Computed values

- intermetallic La2PdIrIn4 [Amm2]: LDA (remark: doubtful: it includes the strain energy of another functional's geometry) ΔH_mix relative to LaIrIn2 (Cmcm) and LaPdIn2 (Cmcm) 5.980 meV per atom